First-principles data

Negative charge carriers (e⁻) in Ba₂OsH₆ (space group Fm-3m) was studied in HSE06 + spin-orbit coupling, where its 900 K Seebeck coefficient when doped to 1e+18 carriers per cubic centimeter equals -788 μV K⁻¹, its 900 K Seebeck coefficient when doped to 1e+19 carriers per cubic centimeter equals -590 μV K⁻¹, its 900 K Seebeck coefficient when doped to 1e+20 carriers per cubic centimeter equals -391 μV K⁻¹ and its 900 K Seebeck coefficient when doped to 1e+21 carriers per cubic centimeter equals -190 μV K⁻¹. Valence-band holes in Ti(PO₄)F (space group C2/c) was studied in r2SCAN + spin-orbit coupling, where its 900 K Seebeck coefficient when doped to 1e+18 carriers per cubic centimeter equals 855 μV K⁻¹, its 900 K Seebeck coefficient when doped to 1e+19 carriers per cubic centimeter equals 657 μV K⁻¹, its 900 K Seebeck coefficient when doped to 1e+20 carriers per cubic centimeter equals 458 μV K⁻¹ and its 900 K Seebeck coefficient when doped to 1e+21 carriers per cubic centimeter equals 261 μV K⁻¹. Valence-band holes in Mg₂AsPO₇ (space group Cm) was studied in r2SCAN + spin-orbit coupling, where its 900 K Seebeck coefficient when doped to 1e+18 carriers per cubic centimeter equals 807 μV K⁻¹, its 900 K Seebeck coefficient when doped to 1e+19 carriers per cubic centimeter equals 609 μV K⁻¹, its 900 K Seebeck coefficient when doped to 1e+20 carriers per cubic centimeter equals 411 μV K⁻¹ and its 900 K Seebeck coefficient when doped to 1e+21 carriers per cubic centimeter equals 217 μV K⁻¹. Valence-band holes in AgSc(SO₄)₂ (space group C2/m) was studied in HSE06 + spin-orbit coupling, where its 900 K Seebeck coefficient when doped to 1e+18 carriers per cubic centimeter equals 792 μV K⁻¹, its 900 K Seebeck coefficient when doped to 1e+19 carriers per cubic centimeter equals 594 μV K⁻¹, its 900 K Seebeck coefficient when doped to 1e+20 carriers per cubic centimeter equals 395 μV K⁻¹ and its 900 K Seebeck coefficient when doped to 1e+21 carriers per cubic centimeter equals 192 μV K⁻¹.